We ran rev-vdW-DF2 on the reaction CF3C(O)CC(CF3)O* → CC(CF3)O* + CF3CO* on Ir(100) (remark: not checked against measurements) and found that its reaction energy for separately adsorbed reactants and products is -0.22 eV.
We ran RPBE//r2SCAN+rVV10 on the etch step F2(g) → 2 F (together on its neighbour Si), with the surface's Si-Si and Si-Ge parted, and Si-Ge formed (the first reaction of F2 near the Si-Si back bond of (*Ge)(*GeH)(*Si)SiH) on (2×1) Si₀.₅Ge₀.₅(100) with one hydrogen atom chemisorbed on each atom of the surface dimers (near the site: one Si that starts bonded to Si at 2.36, Si at 2.36, Si at 2.39 and Ge at 2.41 Å, 1.22 nm² cell) (remark: not checked against measurements; one random arrangement of the alloy) and found that its reaction energy from separated reactants to product is -4.89 eV.
We ran PBE0-D3(BJ) on r2SCAN+rVV10 geometries on the reaction B-O + H2S → B-SH + H-O of one molecule with one B-O bond in Si₂₈B₆P₄O₇₅ model of BPSG with three B and two P for every 14 Si (local environment of one typical 1.38 Å bond: 3 O around the attacked B, 1 B and 1 P around the departing O, with a 142° bond angle at the latter) (remark: the same calculation in r2SCAN+rVV10 missed its lab check on reaction energies; the glass is a bond-switching model) and found that its energy of the product minus that of the free molecule plus the empty glass is 0.86 eV.
We ran RPBE//rev-vdW-DF2 on HCOOH(ads) → HCOO(ads) + H(ads) on acetylacetonate-covered Ru(101̄5) (1.8 ligands/nm²) (1.69 nm² cell, acac: acetylacetonate) (remark: not checked against measurements) and found that its reaction energy for separately adsorbed reactants and products is -1.33 eV.
We ran rev-vdW-DF2 on the bond scission step HCN* → CN* + H* on the Al/Co-terminated (110) facet of CoAl decorated with Al adatoms at 14.3 nm⁻² (surface cell area 0.91 nm²) (remark: not checked against measurements) and found that its reaction energy for separately adsorbed reactants and products is 0.02 eV.
When H₂(ads) → 2 H(ads) on the Rh(111) surface with a preadsorbed hfac coverage of 1.9 nm⁻² (1.57 nm² cell, hfac: hexafluoroacetylacetonate) is calculated with optB88-vdW//rev-vdW-DF2 (remark: not checked against measurements), the reaction energy for separately adsorbed reactants and products is -0.41 eV.
When the reaction Sn-O + H2 → Sn-H + H-O of one molecule with one Sn-O bond in ZnSnO₃ in non-crystalline form (for cleavage of one typical Sn–O bond of length 2.09 Å, Sn center bound to 6 O, departing O bound to 2 Sn and 1 Zn, angles at O of 98° and 108° to the bond) is calculated with rev-vdW-DF2 on r2SCAN+rVV10 geometries (remark: the same calculation in r2SCAN+rVV10 missed its lab check on reaction energies; a learned potential made the glass; other bonds change too; the search is unsure in glasses with a metal; reducing the cations instead may be far more favourable), the energy of the product minus that of the free molecule plus the empty glass is 1.63 eV.
We ran rev-vdW-DF2 on r2SCAN+rVV10 geometries on the reaction Si-Si + HCl → Si-Cl + H-Si of one molecule with one Si-Si bond in amorphous silicon nitride with excess silicon and 13 at.% incorporated H (SiN:H, simulated as Si₅₂N₅₆H₁₆) (one representative bond, r = 2.41 Å, attacked atom Si (neighbors H ×1, N ×2, Si ×1), leaving atom Si (neighbors N ×3, Si ×1, angles to the bond 107°/110°/111°)) (remark: the same calculation in r2SCAN+rVV10 missed its lab check on reaction energies; the glass is a bond-switching model) and found that its energy of the product minus that of the free molecule plus the empty glass is 0.48 eV.
When the reaction La-O + HCl → La-Cl + H-O of one molecule with one La-O bond in La₂Si₂O₇ in non-crystalline form (a single bond of length 2.43 Å selected for low TS energy, target La bound to 9 O, departing O bound to 1 Si plus 2 La at 103° and 110° from the bond) is calculated with r2SCAN+rVV10 (remark: this method missed its lab check on reaction energies; a learned potential made the glass; other bonds change too; the search is unsure in glasses with a metal; the molecule falls apart with no barrier; the attacked bond doesn't fully break), the energy of the product minus that of the free molecule plus the empty glass is -1.45 eV.
We ran optB88-vdW//rev-vdW-DF2 on the reaction TiF4* + SiI3* → TiF3* + SiFI3* on Si-terminated C49-TiSi2(021) (axes a < c < b) (remark: this method puts whole depositions too far uphill; the surface itself rearranges; an adsorbate has partly split) and found that its reaction energy for separately adsorbed reactants and products is 0.02 eV.
When the etch step (*Ge)GeF3 + HCl(g) → *GeH + GeClF3(g) (HCl breaking the last Ge-Ge back bond; once the site has reacted with 2 F2) on (2×1)-reconstructed Ge(100) surface with each dimer atom capped by a single F (1.28 nm² surface cell) is calculated with rev-vdW-DF2//r2SCAN+rVV10 (remark: not checked against measurements; may include the relief of strain in an etched pit; other bonds change too), the reaction energy ΔE_r (free reactants → free products) is 1.06 eV and the reaction energy before product desorption (relative to isolated reactants) is 0.54 eV.
When CH₃OH* dissociation to CH₂OH* and H* on the Mo(321) surface at a Cp precoverage of 2.4 nm⁻² (surface cell area 1.67 nm²) is calculated with optB88-vdW//rev-vdW-DF2 (remark: not checked against measurements; the layer has a lower arrangement that the search missed), the reaction energy for separately adsorbed reactants and products is -0.25 eV.